Calculated properties

formula; space group; system; theory; remark; result
Cu3Au; #221; glide on (111) with slip vector 1/2[1-10], between atomic planes 2.19 Å apart, under 2% compressive biaxial strain in the plane; RPBE on r²SCAN geometries; not checked against measurements; γ_us (normal and lateral relaxation) 216 mJ/m²
germanium dioxide; #136; slip along [10-1] on the (101) plane, between atomic planes 0.74 Å apart; HSE06 on r²SCAN geometries; not checked against measurements; γ_us (normal and lateral relaxation) 3013 mJ/m²
W; Pm-3n; slip by [100] on (011), between atomic planes 0.89 Å apart; PBEsol on r²SCAN geometries; not checked against measurements; γ_us (normal and lateral relaxation) 2539 mJ/m²
hafnium nitride; #225; glide on (110) with slip vector 1/2[1-10]; PBEsol on r²SCAN geometries; not checked against measurements; γ_us (normal relaxation only) 1465 mJ/m²
hafnium disilicide; #63; slip along [100] on the (001) plane, between atomic planes 1.82 Å apart, axes c < a < b; LDA on r²SCAN geometries; not checked against measurements; γ_us (normal relaxation only) 2017 mJ/m²
calcium fluoride; #225; slip along [100] on the (001) plane, between atomic planes 1.36 Å apart; PBEsol on r²SCAN geometries; not checked against measurements; γ_us (normal relaxation only) 877 mJ/m²
indium arsenide; #216; glide on (111) with slip vector 1/2[1-10], in the shuffle set, under 3% tensile strain along the plane's normal, counting the work against that constant stress; LDA on r²SCAN geometries; not checked against measurements; γ_us (normal and lateral relaxation) 738 mJ/m²
BN; F-43m; slip by 1/2[1-10] on (111), in the shuffle set, under 2% tensile biaxial strain in the plane; LDA on r²SCAN geometries; not checked against measurements; γ_us (normal and lateral relaxation) 6847 mJ/m²
hafnium; #194; glide on (10-10) with slip vector 1/3[-12-10], under 2% tensile biaxial strain in the plane; DFT-r2SCAN; not checked against measurements; "γ_us (normal and lateral relaxation) 465 mJ/m²; normalized displacement at the GSFE curve maximum, with sideways relaxation also allowed 0.61"
aluminum arsenide; #216; glide on (111) with slip vector 1/2[1-10], in the shuffle set; DFT-r2SCAN; not checked against measurements; "γ_us (normal and lateral relaxation) 1148 mJ/m²; normalized displacement at the GSFE curve maximum, with sideways relaxation also allowed 0.5"
cobalt aluminide; #221; glide on (110) with slip vector 1/2[1-11], under 2% tensile biaxial strain in the plane; DFT-r2SCAN; "not checked against measurements; the energy rises all the way to the end"; "γ_us (normal and lateral relaxation) 1500 mJ/m²; normalized displacement at the GSFE curve maximum, with sideways relaxation also allowed 1"
beryllium telluride; #216; glide on (001) with slip vector 1/2[110], between atomic planes 1.42 Å apart; DFT-r2SCAN; not checked against measurements; "γ_us (normal relaxation only) 2316 mJ/m²; normalized displacement at the GSFE curve maximum, with atoms relaxed only normal to the fault plane 0.5; maximum restoring stress, relaxation along the plane normal only 19.32 GPa"